First-principles data

- ferropseudobrookite (ferrous dititanate), (001) face, 10.0 Å thick layer: hybrid DFT (HSE06) mean nearest-neighbor separation 1.835 Å, film thickness (nucleus to nucleus) 9.079 Å, closest atom–atom distance 1.678 Å
- Pb7S3Se4 (C2/m, monoclinic), (100) face, 8.6 Å thick layer: hybrid DFT (HSE06) calculated VBM–CBM gap 0.97 eV
- Cu2ScLuO2Se2 (P4mm, tetragonal), neutral missing lutetium atom, 32-atom supercell: DFT (PBEsol) average outward displacement of the defect's nearest neighbors 0.120 Å, maximum displacement of a host atom from its unrelaxed position 0.172 Å
- AlCuPdRh (F-43m, cubic), neutral copper antisite on the aluminum site, 32-atom supercell, elemental reference states: DFT (PBEsol) defect formation energy 2.56 eV